Simulation summary

formula; symmetry; case; method; remark; result
Au3Ti; #123; -; HSE; doubtful: it includes the strain energy of another functional's geometry; formation energy per atom -0.23 eV atom⁻¹
Hg3ZnSe4; I-42m; -; Stillinger-Weber (force field); -; "arithmetic mean of the Voigt and Reuss shear moduli 20.86 GPa; modulus of elasticity (Hill average) 55.57 GPa; elastic tensor component C11 76.48 GPa; elastic tensor component C12 44.19 GPa; elastic tensor component C13 44.54 GPa; elastic tensor component C33 76.44 GPa"
Mg6IrRh2; P-3m1; -; PET-OMAD-S (machine-learned potential); -; min. optical phonon freq. at Γ (imag. as negative) 71.06 cm-1
AuIr4Lu; #216; -; HSE; -; theoretical bandgap energy 0.00 eV
ZnSi; #11; -; r²SCAN; -; theoretical bandgap energy 0.00 eV
BiSc2O2; #139; -; r²SCAN; -; atomic volume 17.1 Å3/atom
NbMgN2; #166; -; r²SCAN; -; "lattice parameter a 3.053 Å; c-axis lattice parameter 15.50 Å; theoretical density 5.781 g/cm^3; mean nearest-neighbour distance 2.177 Å; mean Nb–neighbor distance (6 nearest neighbors) 2.168 Å"
Ag5Pt; #123; -; EAM (force field); -; atomic volume 16.4 Å3/atom
ZnScRbBrCl5; #1; -; r²SCAN; -; "maximum phonon frequency at Γ (simulation cell) 318.0 cm-1; ΔE_mix vs. P312 RbScZnBr6 and P312 RbScZnCl6 -0.672 meV atom⁻¹"
Cd4HgSe2Te3; #160; -; mBEEF; -; theoretical smallest direct gap 0.343 eV
SrYAlGa3; R3m; -; vdW-DF2; -; atomic volume 23.2 Å3/atom
TlLiCs2Cl6; #225; +1.5% (001) biaxial strain; r²SCAN; -; atomic volume 28.9 Å3/atom
H8PNF2; #216; -; LDA; doubtful: the cell and its end members may not have kept one structure; ΔE_mix vs. P-43m H4NF and P-43m H4PF 38.44 meV atom⁻¹
Al2RhTi; #187; keeping the TiAgAl2 lattice; LDA; -; min. optical phonon freq. at Γ (imag. as negative) 110.7 cm-1
CaGeIn4Se8; R3m; -; HSE; -; DOS within ~0.4 eV of E_F 0.113 states/eV per atom
KLiB2O4; I-4; -; LDA; -; conduction-band effective mass 0.72 mₑ
Al5P2As2Sb; R3m; at 6 GPa; r²SCAN; without LO-TO splitting; highest-frequency Γ mode without LO–TO splitting 489 cm-1
HgCd2S2Te; #44; -1.5% (010) biaxial strain; LDA; without LO-TO splitting; highest-frequency Γ mode without LO–TO splitting 293 cm-1
Heusler AlNi2Ta; -; -; AM05; -; "DOS within ~0.2 eV of E_F 0.576 states/eV per atom; average Fermi velocity 3.619 10⁵ m/s"
Pb3STe2; #44; keeping the Hg3STe2 lattice; GGA-PBEsol; -; DOS within ~0.2 eV of E_F 0.135 states/eV per atom
CuPdSr2; #160; -; WC; -; formation energy per atom -0.31 eV atom⁻¹
AlCuPdRh; #216; -; SOGGA; -; "DOS within ~0.2 eV of E_F 0.291 states/eV per atom; average Fermi velocity 6.027 10⁵ m/s"
ThNBr; #129; -0.5% (001) biaxial strain; M05; -; theoretical bandgap energy 4.90 eV
CdKPO4; #82; -; r²SCAN; doubtful; direction-averaged hole mass m_h (harmonic mean) 6.401 mₑ